Calculated properties

bare molybdenum(110), reaction C5H14NSi* + H2 → SiMe3(NMe2) + H* at a full inhibitor layer of (dimethylamino)trimethylsilane (bound by SiMe3(NMe2) → SiC5H14N* + ½ H2; 2.0 per nm²), in-plane cell area 1.54 nm², pressure of the gas 10 Pa
functional: transition-state theory on r²SCAN+rVV10
remark: this method missed its lab check on layers' densities and losses; the loss may only thin the layer
log10(net TOF / s⁻¹) at 150 °C, without competing reactions: -3.1
log10(net TOF / s⁻¹) at 250 °C, without competing reactions: 0.2
log10(net TOF / s⁻¹) at 350 °C, without competing reactions: 2.2
log10(net TOF / s⁻¹) at 450 °C, without competing reactions: 2.6

amorphous SiO2 with 4.1 OH per 100 Å² of surface, reaction [CHO2]* + Ru(tmm)(CO)3 → [CHO2]Ru(tmm)(CO)2* + CO (Ru(tmm)(CO)3 = tricarbonyl(trimethylenemethane)ruthenium) at a full inhibitor layer of HCOOH (bound by HCOOH + OH* → CHO2* + H2O; 4.1 per nm²), less one molecule per cell,, in-plane cell area 1.45 nm², pressure of the gas 10 Pa
functional: transition-state theory on ωB97M-V//r²SCAN+rVV10
remark: not checked against measurements; an unconfirmed saddle; one patch of a glass that a learned potential made; the slab has a lower form; with estimated vibrations
log10(net TOF / s⁻¹) at 150 °C, without competing reactions: -14.2
log10(net TOF / s⁻¹) at 250 °C, without competing reactions: -11.8
log10(net TOF / s⁻¹) at 350 °C, without competing reactions: -10.2